Simulation summary

When a dilute Co solute in W₇Mo (R3̄m) is calculated with r2SCAN meta-GGA, the solution energy of Co relative to its pure element is 0.93 eV, the enthalpy of dissolution per Co atom at saturation is 0.93 eV and the change in supercell volume due to one Co atom is -3.5 Å3.
We ran r2SCAN meta-GGA on a dilute Co solute in Hf₆C₅N (C2/m) and found that its solution energy of Co relative to its pure element is 3.09 eV, its enthalpy of dissolution per Co atom at saturation is 3.26 eV and its change in supercell volume due to one Co atom is 7.7 Å3.